DFT results

crystal	case	functional	remark	result
Al(CH₃) adsorbed on Al/Ir-terminated IrAl(110)	surface cell area 1.02 nm²	optB88-vdW//rev-vdW-DF2	not checked against measurements	mean formation energy per adsorbate (8.8 per nm², against Al(s), CH4(g) and H2(g)) -0.70 eV; mean formation energy per adsorbate (9.8 per nm², against Al(s), CH4(g) and H2(g)) -0.45 eV
cyclopentadienyl on the W(110) surface	surface cell area 1.78 nm²	optB88-vdW//rev-vdW-DF2	not checked against measurements	mean formation energy per adsorbate (3.9 per nm², against CH4(g) and H2(g)) 4.21 eV
adlayer of NbCp on Si-terminated NbSi2(10-12)	surface cell area 1.53 nm²	r2SCAN+rVV10//rev-vdW-DF2	not checked against measurements; the surface itself rearranges; may be too high, as it was run without spin	mean formation energy per adsorbate (2.0 per nm², against Nb(s), CH4(g) and H2(g)) 3.92 eV; mean formation energy per adsorbate (2.6 per nm², against Nb(s), CH4(g) and H2(g)) 4.04 eV; mean formation energy per adsorbate (4.6 per nm², against Nb(s), CH4(g) and H2(g)) 5.17 eV
pentane-2,4-dionate on the Cu(111) surface	1.41 nm² cell, acac: acetylacetonate	r2SCAN+rVV10//rev-vdW-DF2	not checked against measurements	mean formation energy per adsorbate (0.7 per nm², against CH4(g), H2O(g) and H2(g)) 5.19 eV; mean formation energy per adsorbate (1.4 per nm², against CH4(g), H2O(g) and H2(g)) 5.17 eV; mean formation energy per adsorbate (2.1 per nm², against CH4(g), H2O(g) and H2(g)) 5.23 eV; mean formation energy per adsorbate (2.8 per nm², against CH4(g), H2O(g) and H2(g)) 5.26 eV; mean formation energy per adsorbate (3.5 per nm², against CH4(g), H2O(g) and H2(g)) 5.36 eV; mean formation energy per adsorbate (4.3 per nm², against CH4(g), H2O(g) and H2(g)) 5.57 eV
layer of Br adatoms on the (111) surface of Mo	surface cell area 1.2 nm²	r2SCAN+rVV10//rev-vdW-DF2	the surface itself rearranges; at best metastable in rev-vdW-DF2	mean formation energy per adsorbate (11.6 per nm², against Br2(g)) -2.07 eV
N(CH₃)₂/t-WSi₂(112), Si-terminated surface	surface cell area 1.24 nm²	RPBE//rev-vdW-DF2	not checked against measurements; the surface itself rearranges	mean formation energy per adsorbate (5.6 per nm², against CH4(g), NH3(g) and H2(g)) 2.43 eV; mean formation energy per adsorbate (6.4 per nm², against CH4(g), NH3(g) and H2(g)) 2.83 eV
carbon adatom layer on the silicon-terminated CoSi₂(111) surface	surface cell area 1.12 nm²	optB88-vdW//rev-vdW-DF2	not checked against measurements; the surface itself rearranges	mean formation energy per adsorbate (0.9 per nm², against CH4(g) and H2(g)) 2.82 eV; mean formation energy per adsorbate (9.9 per nm², against CH4(g) and H2(g)) 2.40 eV; mean formation energy per adsorbate (13.5 per nm², against CH4(g) and H2(g)) 2.51 eV
an adlayer of atomic H on Ni/Si-terminated NiSi(111)	1.16 nm² cell	rev-vdW-DF2	not checked against measurements	mean formation energy per adsorbate (18.1 per nm², against H2(g)) -0.04 eV